Simulation summary

| Compound | Space group | Case | Method | Remark | Atomic volume [Å³ per atom] |
|---|---|---|---|---|---|
| chromium silicide (Cr2Si) | P-3m1, trigonal | - | DFT-PBE | doubtful | 12 |
| manganese gallium silver nitride (Mn6GaAgN2) | Fm-3m, cubic | - | PET-OMat-S (machine-learned potential) | - | 12 |
| ordered Zr0.2Ti0.8N | I4/m, tetragonal | under biaxial strain of +2% in the (001) plane | DFT-r2SCAN | - | 10 |
| cobalt nickel silicide (CoNi4Si10) | I4/mmm, tetragonal | under biaxial strain of +0.5% in the (001) plane | GFN1-xTB (tight binding) | - | 15 |